cubic In₂O₃, In vacancy defect complexed with a Sn-for-In substitution, on In bonded to 6 O at 2.18 Å on average and In bonded to 6 O at 2.19 Å on average, magnetization 1 μB per cell at charge -1 and 0 μB per cell at charge -2, not the lowest-energy form at charge -2 by DD-r2SCAN (remark: one charge is never the lowest (negative U); such barriers missed their lab check, and real ones can be far lower) → classical capture barrier from the configuration-coordinate curves (electron capture at charge -1) 0.00 eV, Marcus capture barrier (electron capture at charge -1) 0.01 eV